First-principles data

Ba2N2F (space group C2/c), (010) surface, 8.2 Å film by DFT-PBEsol -> ionization potential 1.39 eV
Si2CGe (space group C2), (100) surface, 6.9 Å film by DFT (r2SCAN) -> ionization potential 5.05 eV
(100) CuInS₂ surface (space group No. 62), thickness t = 6.4 Å by hybrid DFT (HSE06) -> ionization potential 6.47 eV [expt.: CuInS2 (I-42d): ionisation energy 5.05 eV]
(001) CuGaOS surface (space group No. 14), thickness t = 14.7 Å by hybrid DFT (HSE06) -> ionization potential 5.63 eV